Computed values

- Fe2Pt3PdNi2 (Pmm2): DFT (LDA) electronic density of states near the Fermi level (within about 0.2 eV) 0.963 states/eV per atom, spin polarization P close to the Fermi level -53.61 %, largest local magnetic moment (spin contribution) 3.121 Bohr magnetons